r²SCAN ΔSCF run on In-Ga-Zn oxide (amorphous, 1:4:1 metal atomic ratio), Ga atom (neighbours O at 1.89, 1.93, 1.95, 2.01 and 2.28 Å; H at 1.77 Å; nearest metal Ga at 2.97 Å; 1.77 Å from the defect) at interstitial H (charge -1; as H on metal; nearest metals Ga at 1.8 Å, In at 1.9 Å, Ga at 2.2 Å, Ga at 3.2 Å and Ga at 3.3 Å) (remark: not checked against measurements; a learned potential made the glass; usually not the lowest form at this charge; includes a lasting rearrangement of the glass; without the cell's charged background, about 0.2 eV higher per unit of positive charge) finished: Ga 2p BE shift vs. mean Ga BE of the defect-free film = -0.34 eV